[r2SCAN+rVV10] SnSb2Te4 (space group R-3m) (remark: doubtful: it includes the strain energy of another functional's geometry): enthalpy of formation = -0.17 eV per atom [measured: formation enthalpy -140.4 kJ/mol (298 K, EMF)]